First-principles data

alpha-Al2O3 [R-3c], pair made of Al-site C and Al-site La (CAl–LaAl), charge 0, spin 1/2, about C1 symmetry, nucleus: O with 3 Al at 1.79 to 1.84 Å, 2.45 Å from the atom with the most spin / DD-PBE0 on HSE06 geometries / isotropic ¹⁷O HFCC: -19.5 MHz / A_dip(¹⁷O) (A∥ = A_iso + 2A_dip): -5.34 MHz / ¹⁷O quadrupole coupling constant: 3.79 MHz / net spin within the atom's Voronoi cell: 0.032 electrons